DFT results

orthorhombic Mg$_2$CdSnSe$_4$ (space group Pmm2, no. 25) | GAM | density of states within about 0.2 eV of the Fermi level: 0.085 states/eV per atom
tetragonal La$_2$FeIr$_4$Si$_3$ (space group P$\bar{4}$m2, no. 115) | mBEEF (remark: not the ground state) | density of states within about 0.2 eV of the Fermi level: 0.515 states/eV per atom | spin polarisation near the Fermi level: -15.71 % | largest spin moment on one atom: 2.718 μB
orthorhombic ScPbSe$_3$ (space group Cmc2$_1$, no. 36) | LDA | density of states within about 0.2 eV of the Fermi level: 0.402 states/eV per atom
cubic Nb$_7$Co (space group Im$\bar{3}$m, no. 229) | r2SCAN+rVV10 | density of states within about 0.2 eV of the Fermi level: 0.988 states/eV per atom | spin polarisation near the Fermi level: 5.18 % | largest spin moment on one atom: 1.472 μB
tetragonal Zr$_3$Fe$_2$Cu (space group P4/mmm, no. 123) | PBEsol | density of states within about 0.2 eV of the Fermi level: 0.754 states/eV per atom
tetragonal Fe$_5$Co$_2$Ni (space group I4/mmm, no. 139) | PBEsol | density of states within about 0.2 eV of the Fermi level: 0.887 states/eV per atom | spin polarisation near the Fermi level: -63.49 % | largest spin moment on one atom: 2.653 μB
tetragonal La$_2$Au$_3$Al$_4$Ge (space group P$\bar{4}$m2, no. 115), -2% uniaxial strain parallel to [100] | r²SCAN | density of states within about 0.2 eV of the Fermi level: 0.357 states/eV per atom | energy relative to the unstrained cell: 2.532 meV/atom | uniaxial stress, positive in tension: -2.130 GPa
LaIrGe3 (space group I4mm) | optB88-vdW | density of states within about 0.2 eV of the Fermi level: 0.328 states/eV per atom
trigonal Mn$_6$O (space group P$\bar{3}$1m, no. 162) | SCAN | density of states within about 0.2 eV of the Fermi level: 1.011 states/eV per atom
Sr2Cd3ZnGa4 (space group P-4m2) | r²SCAN (remark: doubtful) | density of states within about 0.2 eV of the Fermi level: 0.330 states/eV per atom
trigonal Hf$_2$PtS$_4$Te$_2$ (space group P3m1, no. 156) | vdW-DF-C09 | density of states within about 0.2 eV of the Fermi level: 0.181 states/eV per atom
TaMn2P2 (space group I4/mmm), on the lattice of ZrMn2P2 | r²SCAN | density of states within about 0.2 eV of the Fermi level: 0.896 states/eV per atom
tetragonal ZrAu$_4$ (space group I4/m, no. 87) | r²SCAN | density of states within about 0.2 eV of the Fermi level: 0.353 states/eV per atom
tetragonal Fe$_5$CoNi$_2$ (space group I4/mmm, no. 139), (001) plane strained biaxially by +2% | PBEsol | density of states within about 0.2 eV of the Fermi level: 0.935 states/eV per atom | spin polarisation near the Fermi level: -46.52 % | largest spin moment on one atom: 2.562 μB | mean in-plane stress, positive in tension: 4.755 GPa
orthorhombic Ta$_3$Ti$_2$W$_3$ (space group Immm, no. 71), +1.6% uniaxial strain parallel to [001] | PBEsol | density of states within about 0.2 eV of the Fermi level: 1.068 states/eV per atom | energy relative to the unstrained cell: 2.741 meV/atom | uniaxial stress, positive in tension: 3.346 GPa
orthorhombic EuPt (space group Cmcm, no. 63) | PBEsol+SOC (remark: doubtful: the average over energy may be far from the value at the Fermi level itself, and can even change the other way) | density of states within about 0.2 eV of the Fermi level: 3.345 states/eV per atom